DFT results

PET-OMAD-S (machine-learned potential) predicts that Ge1 Mg2 O6 Ti1 (R3) has a bulk modulus of 171 GPa.